| formula | space group | case | functional | remark | substitution energy [eV] |
|---|---|---|---|---|---|
| W$_2$IrCo | P4/mmm, no. 123 | Fe replacing Co (Fe$_{\mathrm{Co}}$), site fraction 1/8 | GGA-PBEsol | - | 0.3 |
| HgGa$_4$Sb$_4$Se | R3m, no. 160 | Ge replacing Ga (Ge$_{\mathrm{Ga}}$) (site 4 of 4), site fraction 1/16 | r²SCAN+rVV10 | doubtful: it includes the strain energy of another functional's geometry | 1.2 |
| Sc$_{10}$In$_3$Te$_3$ | P-62m, no. 189 | Ga replacing In (Ga$_{\mathrm{In}}$), site fraction 1/6 | HSE | - | -0.5 |
| tetragonal SrHfO$_3$ | - | Zr replacing Sr (Zr$_{\mathrm{Sr}}$), site fraction 1/8 | MACE-MPA-0 (machine-learned potential) | - | 2.9 |
| ScZn$_2$BiO$_6$ | R3, no. 146 | In replacing Zn (In$_{\mathrm{Zn}}$) (site 2 of 2), site fraction 1/8 | r²SCAN+D3(BJ) | doubtful: it includes the strain energy of another functional's geometry | -0.2 |
| tetragonal SiS$_2$ | - | Bi replacing Si (Bi$_{\mathrm{Si}}$), site fraction 1/16 | mBEEF | doubtful: it includes the strain energy of another functional's geometry | 2.8 |
| Ca$_5$Y$_3$S$_8$ | R-3m, no. 166 | Pb replacing Ca (Pb$_{\mathrm{Ca}}$) (site 1 of 3), site fraction 1/10 | DFT-LDA | doubtful: it includes the strain energy of another functional's geometry | 4.2 |
| Ta$_3$Sn | Pm-3n, no. 223 | Sb replacing Sn (Sb$_{\mathrm{Sn}}$), site fraction 1/16 | HSE | - | -0.5 |
| Zn5SSe4 | I-4 | Te substituting for Se, 1 in 16 | r²SCAN | - | 0.8 |
| Pb$_3$HfZr$_2$O$_9$ | P3m1, no. 156 | Sr replacing Pb (Sr$_{\mathrm{Pb}}$) (site 3 of 3), site fraction 1/9 | WC | doubtful: it includes the strain energy of another functional's geometry | -4.4 |
| Rb3FeO3 | C2/m | Cd substituting for Fe, 1 in 4 | r²SCAN+rVV10 | doubtful: it includes the strain energy of another functional's geometry | 2.4 |
| In$_3$Se$_4$ | R-3m, no. 166 | Ir replacing In (Ir$_{\mathrm{In}}$) (6-fold site), site fraction 1/12 | rev-vdW-DF2 | doubtful: it includes the strain energy of another functional's geometry | 1.3 |
| TiAg$_2$ | P6/mmm, no. 191 | Cd replacing Ag (Cd$_{\mathrm{Ag}}$), site fraction 1/18 | AM05 | doubtful: it includes the strain energy of another functional's geometry | -0.2 |
| ordered HfTaSe$_{3.5}$Te$_{0.5}$ | Pm, no. 6 | Bi replacing Se (Bi$_{\mathrm{Se}}$) (site 5 of 7), site fraction 1/14 | r²SCAN | doubtful: it includes the strain energy of another functional's geometry | 2.5 |
| Ti$_3$Ga$_5$ | Pmmm, no. 47 | Mn replacing Ti (Mn$_{\mathrm{Ti}}$) (next to 8 Ga and 4 Ti), site fraction 1/12 | r²SCAN | - | 0.8 |
| TaW4Mo | P21/m | Ti substituting for Ta, 1 in 4 | GGA-PBEsol | - | -0.1 |
| chalcopyrite CuInS$_2$ | I-42d, no. 122 | vanadium replacing In, site fraction 1/8 | PET-OMat-S (machine-learned potential) | - | 0.0 |
| Sr$_2$CuO$_3$ | Immm, no. 71 | Se replacing O (Se$_{\mathrm{O}}$) (next to 2 Cu), site fraction 1/15 | BLYP | doubtful: it includes the strain energy of another functional's geometry | 3.8 |
| SrMgCu$_2$Ga$_2$ | C2/m, no. 12 | Ca replacing Mg (Ca$_{\mathrm{Mg}}$), site fraction 1/4 | r²SCAN | - | 0.4 |
| 2H-NbSe$_2$ | - | Bi replacing Se (Bi$_{\mathrm{Se}}$), site fraction 1/36 | PET-OMAD-S (machine-learned potential) | doubtful: it includes the strain energy of another functional's geometry | 1.8 |
| B1 MgO | - | Au replacing Mg (Au$_{\mathrm{Mg}}$), site fraction 1/16 | GGA-PBEsol | - | 7.8 |
| β-Li3PO4 | Pmn21 | Br substituting for O (site 3 of 3), 1 in 16 | LAK | doubtful: it includes the strain energy of another functional's geometry | 6.6 |
| RuSn$_2$ | I4/mcm, no. 140 | Pd replacing Ru (Pd$_{\mathrm{Ru}}$), site fraction 1/8 | HSE | doubtful: it includes the strain energy of another functional's geometry | -1.1 |
| TaMn$_2$B$_4$ | Immm, no. 71 | C replacing B (C$_{\mathrm{B}}$) (3-fold site), site fraction 1/20 | GGA-PBEsol | - | 1.9 |
| AgCu6In | P-6m2 | Fe substituting for Cu (site 1 of 2), 1 in 18 | HSE | doubtful: it includes the strain energy of another functional's geometry | 0.6 |
| Sc$_2$SbTe | P4/mmm, no. 123 | S replacing Te (S$_{\mathrm{Te}}$), site fraction 1/8 | r²SCAN+SOC | doubtful: it includes the strain energy of another functional's geometry | -1.4 |
| Ga$_6$Ge$_5$ | R-3c, no. 167 | Sn replacing Ga (Sn$_{\mathrm{Ga}}$), site fraction 1/36 | r²SCAN | doubtful | 0.9 |
| Ga$_2$AlBP$_4$ | P3m1, no. 156 | Si replacing P (Si$_{\mathrm{P}}$) (next to 1 Al and 3 Ga), site fraction 1/16 | r²SCAN+rVV10 | - | 2.0 |
| GeBi$_4$Te$_7$ | P-3m1, no. 164 | Mg replacing Bi (Mg$_{\mathrm{Bi}}$) (site 1 of 2), site fraction 1/12 | DFT-LDA | doubtful: it includes the strain energy of another functional's geometry | -0.6 |
| D011 NiAl$_3$ | - | Si replacing Ni (Si$_{\mathrm{Ni}}$), site fraction 1/8 | GGA-PBEsol | doubtful | 2.3 |
| ordered CaPd$_2$Sn$_{0.5}$Ge$_{1.5}$ | P-4m2, no. 115 | As replacing Ge (As$_{\mathrm{Ge}}$) (4-fold site), site fraction 1/12 | r²SCAN+SOC | - | -0.1 |
| In$_2$HfSe$_3$ | P2$_1$/m, no. 11 | Zn replacing In (Zn$_{\mathrm{In}}$) (6-fold site), site fraction 1/8 | DFT-LDA | - | 1.0 |